Calculated properties

Task: estimate the r2SCAN+rVV10 result for ZnGd2Sb4 in P-4m2, No. 115.
Answer: DOS at EF 0.30 per eV per atom